DFT results

Hf₃Ge₃N₈ in R3̄m by r2SCAN+D3(BJ)-ATM → static relative permittivity 23.6
magnesium metastannate (MgSnO₃) in P2₁/m, +3% (001) biaxial strain, out-of-plane dimension fixed by PBEsol+D3 → theoretical smallest direct gap 1.645 eV
BaTa2O6 in P-31m by HSE12s (remark: without LO-TO splitting) → ω_max(Γ) 806 cm^-1
Y₂Cu₂Sn₂Se₅S in P1 by optB88-vdW (remark: doubtful: it includes the strain energy of another functional's geometry) → ΔHf -1.04 eV atom⁻¹
HfTiSb in P4/nmm by GGA-PBEsol → volume 19.6 Å³/atom
ScSn₂NbO₆ in Amm2 by GGA-PBEsol → hole effective mass mh* harmonically averaged over directions 0.541 m₀, Hill shear modulus 38.67 GPa, E_VRH 102.8 GPa, Poisson's ratio from the Hill-averaged bulk and shear moduli 0.330, polycrystalline longitudinal sound velocity 5.165 km s⁻¹
Na₄BaAs₂ in R3̄m by vdW-DF-cx → lowest zone-center optical phonon frequency (negative if imaginary) 65.12 cm^-1
In₂NSb in Pmc2₁ by MACE-MPA-0 (machine-learned potential) → ΔHf 0.13 eV atom⁻¹